- α-cristobalite SiO2(101) with 4.9 single silanols per nm², band of the skeletal bend at CH bonded to two C and Ru (2 modes per cell) at the reacting site before the step O-Ru(C5H5)(CO)2* + H2O → O-Ru(OH)(CO)2* + CpH (earlier: RuCpEt(CO)2 binds at O-H and loses Et as C2H6), 1.6 nm² cell: PBEsol (remark: such values missed their lab check in r2SCAN+rVV10) harmonic wavenumber (intensity-weighted mean) 601 cm-1